DFT results

amorphous InGaZnO4 (cooled at 3 K/ps), Ga atom (neighbours O at 1.82, 1.85 and 1.85 Å; H at 1.66 Å; nearest metal Zn at 3.02 Å; 1.66 Å from the defect) at an O vacancy holding two H (charge +2; as one H on metal and a hydroxyl; the missing O was bonded to 1 In, 1 Ga and 1 Zn; nearest metals In at 2.0 Å, Ga at 2.0 Å, Zn at 2.5 Å, Zn at 2.9 Å and Ga at 2.9 Å)
functional: LAK ΔSCF on r2SCAN geometries
remark: not checked against measurements; a learned potential made the glass; without the cell's charged background, about 0.2 eV higher per unit of positive charge
core-electron binding energy shift ΔCEBE of Ga 2p from the Ga mean in the defect-free film: 0.38 eV